According to B3LYP-D4/C-PCM, the second intermediate in the aqueous cleavage of the Si-O bond of SiF-O at a corner of the prism Si6O9, on the edge between its two triangles, whose other corners bear H (a cluster model of SiO2) by water (3 further explicit waters, in pure water, associative path; at this point: adduct) has a Si–O distance to the leaving group of 1.674 angstrom. According to B3LYP-D4/C-PCM, the intermediate in the aqueous cleavage of the Si-O bond of Si(OH)2-O in the ring Si(OH)2O(SiH2O)4 (a cluster model of SiO2) by H2PO4⁻ (3 further explicit waters, etchant at 1 mol/L, associative path; at this point: adduct) has a Si–O distance to the leaving group of 1.767 angstrom. According to B3LYP-D4/C-PCM, the intermediate in the aqueous cleavage of the Si-O bond of Si(OH)3-OH by acid hydrolysis with H3O⁺ (1 further explicit water, etchant at 1 mol/L, associative path; at this point: adduct) has a Si–O distance to the leaving group of 1.812 angstrom. At the B3LYP-D4/C-PCM level, the 2nd TS for Si-O cleavage with OH⁻(aq) as the etching species and the Si(OSiH3)(OH)2-OSiH3 cluster standing in for SiO2 (2 further explicit waters, etchant at 1 mol/L, associative path; at this point: Si-O breaks) shows a Si–O distance to the leaving group of 2.290 angstrom and an imaginary frequency magnitude of 188 cm⁻¹. According to B3LYP-D4/C-PCM, the first intermediate species in the splitting of the Si–O linkage of Si(OH)F2–OSiH3 (a molecular cluster model of SiO2) by H3PO4 attack in water (6 further explicit waters, etchant at 1 mol/L, associative path; at this point: adduct) has a Si–O distance to the leaving group of 1.649 angstrom. At the B3LYP-D4/C-PCM level, the second transition state in the aqueous cleavage of the Si-O bond of Si(OH)F2-OH by F⁻ (3 further explicit waters, etchant at 1 mol/L, associative path; at this point: 2 H transfers) shows a Si–O distance to the leaving group of 1.854 angstrom and an imaginary frequency magnitude of 922 cm⁻¹.